Simulation summary

DFT-r2SCAN gives Pt2CeBaAs2 in P-3m1 a wavelength (dip in reflectance) of 420 nm and a reflectance (dip in reflectance) of 32 %.
DFT-r2SCAN predicts that ZnCuYLa in F-43m has a wavelength (dip in reflectance) of 510 nm and a reflectance (dip in reflectance) of 41 %.
DFT-r2SCAN gives BaCu5ZnP2 in P4/mmm a wavelength (dip in reflectance) of 510 nm and a reflectance (dip in reflectance) of 35 %.
r²SCAN+rVV10 predicts that FeY in R-3m has a wavelength (dip in reflectance) of 690 nm and a reflectance (dip in reflectance) of 46 %.
DFT-r2SCAN gives Al8Au4SrSi in P4mm a wavelength (dip in reflectance) of 580 nm and a reflectance (dip in reflectance) of 29 %.
DFT-r2SCAN gives β-TiFeH in Pmma a wavelength (dip in reflectance) of 620 nm and a reflectance (dip in reflectance) of 45 %.
DFT-r2SCAN predicts that ZnPdSm in P-62m has a wavelength (dip in reflectance) of 410 nm and a reflectance (dip in reflectance) of 44 %.
DFT-r2SCAN predicts that PtCaGe2 in Cmcm has a wavelength (dip in reflectance) of 570 nm and a reflectance (dip in reflectance) of 38 %.